PBEsol predicts that BaSrTaNbO6 [F-43m] has a mean atomic volume of 13.3 Å^3/atom.
PBEsol gives a neutral Co-on-Ge antisite (Co(Ge)) in Co₂Ge [P4/nmm] (24-atom cell) an average outward displacement of the defect's nearest neighbors of -0.022 Å and a maximum host-atom displacement of 0.070 Å.
HSE06 predicts that Sn2Pb19S15Se6 [P1] (close pair) has a calculated largest energy gap near the Fermi level of 0.531 eV and a calculated energy of the lowest unoccupied state relative to the highest occupied state of 0.531 eV.
PBEsol+DMFT gives a 2D sheet of VTeSe₄ [C2/m] (3 layers) a max. long-lived d moment (PM state) of 1.441 Bohr magnetons, a maximum equal-time d-shell moment of 2.189 Bohr magnetons and a quasiparticle mass enhancement factor m*/mb of 2.614.
HSE06 predicts that the Cs₂NbSeCl₅(100) surface [I4mm] (10.9 Å film) has a calculated Eg of 2.73 eV.
LDA predicts that a substitutional P impurity at the O site (P(O)) (next to 1 Nb) in InNbO₄ [P2/c] (1 in 16) has a net magnetic moment of the simulation cell (spin only) of 1 Bohr magnetons and a maximum local spin moment of 0.316 Bohr magnetons.
PBEsol predicts that a substitutional Ni impurity at the Fe site (Ni(Fe)) in Zr₅FeSb₃ [P6₃/mcm] (1 in 4) has a lattice constant a of 8.539 Å, a length of lattice vector c of 5.728 Å, a mean dopant–neighbour distance over the 8 closest atoms of 2.673 Å and a relative change in volume per atom of -0.038 %.
r²SCAN+SOC predicts that the SrIr₂As₂(100) surface [I4/mmm] (4.0 Å film) has a density of electronic states g(E) within roughly 0.2 eV on either side of the Fermi level of 0.884 states/eV per atom.
rVV10 predicts that C3NH5Br [P-1] (remark: doubtful) has an orientationally averaged effective hole mass (harmonic average) of 3.702 m0.
r²SCAN+rVV10 gives MgPbBr₄ [P2/m] an orientationally averaged effective hole mass (harmonic average) of 0.848 m0.
r2SCAN predicts that CsRbHOCl [Cm] has a calculated Eg of 3.77 eV.
PBEsol predicts that Nb substituting for Ti in Ti3Ir2Sn3 [P-62m] (1 in 9) has an energy of substitution of 0.70 eV.
LDA gives the SrIn₂N₂(112̄0) surface [P6₃/mmc] (5.2 Å film) (remark: doubtful: it includes the strain energy of another functional's geometry) a surface energy per unit area of 1.46 J m-2.
r²SCAN+SOC predicts that a neutral missing Cu atom (v(Cu)) (site 1 of 3) in La₄Cu₃Bi₈ [P4̄m2] (30-atom cell) has a density of electronic states g(E) within roughly 0.4 eV on either side of the Fermi level of 0.380 states/eV per atom.
HSE06+D3(BJ) gives V substituting for Ta (site 1 of 3) in TaSe2 [P-6m2] (1 in 12) (remark: doubtful: it includes the strain energy of another functional's geometry) an energy of substitution of -0.60 eV.
r²SCAN+D3(BJ)-ATM gives the Nb₃V₅(100) surface [Cmmm] (7.8 Å film) a surface energy per unit area of 2.76 J m-2.
r²SCAN+D4 gives a neutral As vacancy (next to 1 Al and 3 Ga) in Ga2AlNAs2 [Cm] (36-atom cell, from the pure elements) a ΔEf of 3.22 eV.
PBEsol predicts that Zr₂PdSi₂ [Immm] has a density of electronic states g(E) within roughly 0.2 eV on either side of the Fermi level of 0.627 states/eV per atom, a polycrystalline shear modulus in the Voigt-Reuss-Hill approximation of 98.61 GPa, an E_Hill of 246.7 GPa, a ν (Hill average) of 0.251, an isotropic aggregate VP of 6.560 km s⁻¹ and a shear sound speed (polycrystalline) of 3.784 km s⁻¹.
LDA gives Y₅SiSe₅ [C2/m] (remark: doubtful: it includes the strain energy of another functional's geometry) an E_f of -1.78 eV/atom.
HSE06 predicts that Te substituting for Se in Y8SiSe3S4 [R-3m] (1 in 6) has an energy of substitution of 1.17 eV.
r²SCAN+rVV10 gives PdS [P3̄m1] (under +2% of biaxial strain in the (0001) plane) a density of electronic states g(E) within roughly 0.4 eV on either side of the Fermi level of 0.556 states/eV per atom.
r2SCAN gives neutral H in an interstitial position (Hᵢ) in Ni₂PO₅ [Fddd] (32-atom cell) a density of electronic states g(E) within roughly 0.4 eV on either side of the Fermi level of 0.171 states/eV per atom, a spin polarisation of the electronic states near the Fermi level of 6.04 %, a net magnetic moment of the simulation cell (spin only) of 0.749 Bohr magnetons and a maximum local spin moment of 1.587 Bohr magnetons.
HISS predicts that the Ag₃CuAl₃(110) surface [I4mm] (4.2 Å film) has a work function φ of 4.18 eV.
HSE12s predicts that a substitutional Mn impurity at the Cr site (Mn(Cr)) in CrPt₂Pd [P4/mmm] (1 in 8) (remark: doubtful) has a net magnetic moment of the simulation cell (spin only) of 23.87 Bohr magnetons.